First-principles data

La2Ga3Si (Fmmm, #69)
functional: r²SCAN
reflectance at a wavelength of 450 nm: 43 %
reflectance at a wavelength of 550 nm: 44 %
reflectance at a wavelength of 633 nm: 57 %
reflectance at a wavelength of 650 nm: 59 %

Ta4NiGe (I422, #97)
functional: r²SCAN
remark: metallic, and in good metals electrons carry most of the heat
K/G: 1.83
compressional wave velocity: 5.16 km/s
transverse elastic wave velocity v_t: 2.90 km/s
mean acoustic wave velocity: 3.23 km/s
Debye characteristic temperature: 380 K
glass limit of κ_lat: 0.96 W/mK

ScRuZn (I4mm, #107)
functional: r²SCAN
imaginary part of the dielectric constant due to interband transitions at 0.5 eV: 1.5
imaginary part of the dielectric constant due to interband transitions at 0.75 eV: 4.7
imaginary part of the dielectric constant due to interband transitions at 1 eV: 11
imaginary part of the dielectric constant due to interband transitions at 1.25 eV: 22
imaginary part of the dielectric constant due to interband transitions at 1.5 eV: 21
imaginary part of the dielectric constant due to interband transitions at 2 eV: 20

WCr (Imma, #74)
functional: r²SCAN
mean atomic volume: 13.9 Å³/atom

Fe2TaIn (Fm-3m, #225)
functional: r²SCAN
K_0: 152 GPa

NaAg3Br4 (I-42m)
functional: r²SCAN+rVV10
mean atomic volume: 30.7 Å³/atom

C15H14FNO4 (Pc, #7)
functional: r²SCAN+rVV10
number of electrons in occupied 2p states per N atom: 3.4
band center ε_2p − E_VBM of occupied N states: -5.52 eV
number of electrons in occupied 2p states per F atom: 5.3
band center ε_2p − E_VBM of occupied F states: -5.40 eV

molybdenum difluoride dioxide (MoO2F2) (Cmcm, #63)
functional: HSE06
computed minimum direct band gap: 5.49 eV
computed E_g (with SOC): 4.30 eV

BaNiCuAl5 (Imm2, #44)
functional: r²SCAN
number of electrons in occupied 5p states per Ba atom: 5.9
normalized first moment of the occupied Ba 5p projected density of states about E_F: -13.24 eV
number of electrons in occupied 3d states per Ni atom: 8.9
normalized first moment of the occupied Ni 3d projected density of states about E_F: -2.33 eV
number of electrons in occupied 3d states per Cu atom: 9.7
normalized first moment of the occupied Cu 3d projected density of states about E_F: -4.06 eV

Cs3MoF7 (P4/mbm)
functional: r²SCAN+U
density of states effective mass for electrons: 11 m0
N_c at 300 K: 9.2e+20 cm^-3
CB1–CB2 separation within the CBM spin channel: 0.00 eV
E_CBM(opposite spin) − E_CBM: 1.06 eV
density of states effective mass of holes: 20 m0
hole effective density of states (Nv) at 300 K: 2.3e+21 cm^-3

Cs2OsO2Cl4 (I4/mmm, #139)
functional: r²SCAN+rVV10 shifted to the HSE06 gap
E_onset (direct absorption, α = 1/μm): 4.47 eV
computed blueshift of the absorption onset from the bandgap: 1.37 eV
E_onset (direct absorption, α = 10/μm): 4.65 eV
α_dir(589 nm): 0.00 per μm
η_max of an ideal 0.5 μm thick solar cell (direct transitions only): 0.2 %

K2NaVBr6 (Fm-3m, #225)
functional: r²SCAN+U+rVV10 shifted to the HSE06 gap
α_dir(589 nm): 0.00 per μm
η_max of an ideal 0.5 μm thick solar cell (direct transitions only): 7.8 %

LaPd6Sn (P4/mmm)
functional: r²SCAN
elastic stiffness constant C11: 189 GPa
elastic stiffness constant C12: 100 GPa
elastic stiffness constant C13: 115 GPa
elastic stiffness constant C33: 189 GPa
elastic stiffness constant C44: 58.7 GPa
elastic stiffness constant C66: 44.6 GPa

Ba3PtSe2 (Immm)
functional: r²SCAN
non-SOC r2SCAN band gap: 2.36 eV

CeBS3 (Pna21)
functional: r²SCAN
principal component of the electric field gradient at the boron site: 2.50 ×10²¹ V/m²
quadrupole asymmetry parameter for boron: 0.10
absolute value of eQV_zz/h at the boron nucleus: 2.45 MHz
highest NQR transition frequency for B: 1.23 MHz

Pt5AlP (P4/mmm, #123)
functional: r²SCAN
Pt–P nearest-neighbor distance: 2.44 angstrom
Pt–Al nearest-neighbor distance: 2.77 angstrom